Simulation summary

Compound & Space group & Functional & Result \\
\hline
YLuSi2O7 & C2 & MACE-MPA-0 (machine-learned potential) & enthalpy of formation -3.43 eV/atom \\
Mn2 Nd3 Sn7 & Cmmm, #65 & PBE & volume 25.5 A^3/atom \\